We ran CCSD(T)//ωB97X-D3(BJ) on the gas-phase conversion of HfI4 to Hf(NH2NH)I3 via protonolysis by N2H4 with release of HI (remark: the same calculation in ωB97M-V missed its lab check on transition metals' reaction enthalpies) and found that its ΔH_rxn at 298 K is -1.3 kJ/mol.
We ran r2SCAN+rVV10//PBE0-D3(BJ) on the gas-phase reaction AlH(CH3)2 → Al(CH2)(CH3) + H2 (remark: not checked against measurements) and found that its enthalpy of reaction at 298 K is 270.8 kJ/mol.
When the gas-phase reaction Al(CH3CH(CH2)CH3)2(Me-amd) → Al(CH3CH(CH2)CH3)(Me-amd) + CH3CH(CH2)CH3 (Me-amd: N,N'-dimethylacetamidinate) is calculated with r2SCAN-D4//PBE0-D3(BJ) (remark: not checked against measurements), the enthalpy of reaction at 298 K is 309.3 kJ/mol.
When the gas-phase reaction RhF6 → RhF4 + F2 is calculated with RPBE//PBE0-D3(BJ) (remark: not checked against measurements), the enthalpy of reaction at 298 K is 247.6 kJ/mol.
We ran PBE0-D3(BJ) on the gas-phase reaction Se(NHMe)2 → SeH(NHMe) + HN=CH2 (remark: not checked against measurements) and found that its enthalpy of reaction at 298 K is 82.0 kJ/mol and its ΔS(298 K, 1 bar) for the reaction is 170 J/(mol K).
We ran PBE0-D3(BJ) on the gas-phase reaction MoCpEt(CO)3 + SiH4 → MoCpH(CO)3 + SiH3Et (remark: not checked against measurements) and found that its enthalpy of reaction at 298 K is -79.4 kJ/mol and its ΔS(298 K, 1 bar) for the reaction is 47 J/(mol K).
We ran PBE0-D3(BJ) on the gas-phase reaction SiHMe(OEt)2 → SiH2Me(OEt) + MeCHO (remark: not checked against measurements) and found that its enthalpy of reaction at 298 K is 179.4 kJ/mol and its ΔS(298 K, 1 bar) for the reaction is 173 J/(mol K).
When the gas-phase reaction Hdmap → CH3N(CH3)CH2CHCH2 + H2O (Hdmap: 1-dimethylamino-2-propanol) is calculated with rev-vdW-DF2//PBE0-D3(BJ) (remark: not checked against measurements), the enthalpy of reaction at 298 K is 67.5 kJ/mol.
When the gas-phase reaction HfCl4 + SiF(OH)(OSiH3)2 → Hf(OSiF(OSiH3)2)Cl3 + HCl (second reactant: a molecular model of a silanol beside a fluoride; surface modeled: silica) is calculated with r2SCAN-D4//ωB97X-D3(BJ) (remark: not checked against measurements), the ΔH_rxn at 298 K is -6.4 kJ/mol.
When the gas-phase reaction Ti(OiPr)4 + H2 → TiH(OiPr)3 + iPrOH is calculated with ωB97M-V//PBE0-D3(BJ) (remark: not checked against measurements), the enthalpy of reaction at 298 K is 136.4 kJ/mol, the ΔrG (298 K, 1 bar) is 112 kJ/mol, the ΔrG (500 K, 1 bar) is 94 kJ/mol and the ΔrG (700 K, 1 bar) is 76 kJ/mol.
When the gas-phase reaction GeMe3(NHMe) → GeHMe3 + HN=CH2 is calculated with ωB97M(2)//PBE0-D3(BJ) (remark: not checked against measurements), the enthalpy of reaction at 298 K is 117.7 kJ/mol.
When the gas-phase ligand exchange Ta(CH3O)5 + BH3 → TaH(CH3O)4 + BH2OCH3 is calculated with PBE0-D3(BJ)//ωB97X-D3(BJ) (remark: not checked against measurements), the ΔH_rxn at 298 K is -32.7 kJ/mol.
We ran ωB97M(2)//PBE0-D3(BJ) on the gas-phase reaction AlH2(CH2CHCH2) → AlH(CH2CHCH2) + H (remark: not checked against measurements) and found that its enthalpy of reaction at 298 K is 344.9 kJ/mol.
When the gas-phase reaction CH2C(NH2)NH2 → CH2CNH2 + NH2 is calculated with r2SCAN+rVV10//PBE0-D3(BJ) (remark: not checked against measurements), the enthalpy of reaction at 298 K is 403.1 kJ/mol.
When the bimolecular gas-phase exchange MoOF4 + Al(CH3)2Cl → MoOClF3 + Al(CH3)2F is calculated with r2SCAN-D4//ωB97X-D3(BJ) (remark: not checked against measurements), the ΔH_rxn at 298 K is -2.7 kJ/mol.
When the gas-phase reaction Sb(NMe2)3 + H2O → Sb(NMe2)2(OH) + HNMe2 is calculated with PBE0-D3(BJ) (remark: not checked against measurements), the enthalpy of reaction at 298 K is -24.2 kJ/mol and the ΔS(298 K, 1 bar) for the reaction is 31 J/(mol K).
We ran CCSD(T)//ωB97X-D3(BJ) on the gas-phase ligand exchange WF6 + Zn(C2H5)2 → W(C2H5)F5 + Zn(C2H5)F (remark: not checked against measurements) and found that its ΔH_rxn at 298 K is 39.9 kJ/mol.
We ran ωB97M(2)//PBE0-D3(BJ) on the gas-phase reaction WO2F → WOF + O (remark: not checked against measurements) and found that its enthalpy of reaction at 298 K is 695.0 kJ/mol.
We ran r2SCAN-D4//ωB97X-D3(BJ) on the gas-phase conversion of RhCl3 to Rh(NH2NH)Cl2 via protonolysis by N2H4 with release of HCl (remark: the same calculation in ωB97M-V missed its lab check on transition metals' reaction enthalpies; a ground state's spin is unsure) and found that its ΔH_rxn at 298 K is -101.1 kJ/mol.
When the gas-phase reaction CH3CH(CH3)NHCCH → CH3CHNHCCH + CH3 is calculated with optB88-vdW//PBE0-D3(BJ) (remark: not checked against measurements), the enthalpy of reaction at 298 K is 326.3 kJ/mol.
We ran CCSD(T)//PBE0-D3(BJ) on the gas-phase reaction GeCl3(NHEt) → GeHCl3 + HN=CHMe (remark: not checked against measurements) and found that its enthalpy of reaction at 298 K is 112.0 kJ/mol.
When the gas-phase reaction MoH2Cp2 + cyclo[OSiH2OSiH2] → MoH(OSiH2OSiH3)Cp2 (second reactant: a molecular model of a siloxane ring of two Si; surface modeled: silica) is calculated with PBE0-D3(BJ)//ωB97X-D3(BJ) (remark: not checked against measurements), the ΔH_rxn at 298 K is -24.5 kJ/mol.
When the gas-phase reaction SeH(iPr) → SeH2 + propene is calculated with PBE0-D3(BJ) (remark: not checked against measurements), the enthalpy of reaction at 298 K is 92.6 kJ/mol and the ΔS(298 K, 1 bar) for the reaction is 151 J/(mol K).
We ran PBE0-D3(BJ)//ωB97X-D3(BJ) on the gas-phase addition Mo((CH3)3CN)2(N(CH3)2)2 + H2O → Mo((CH3)3CNH)((CH3)3CN)(N(CH3)2)2(OH) (remark: not checked against measurements) and found that its ΔH_rxn at 298 K is -9.2 kJ/mol.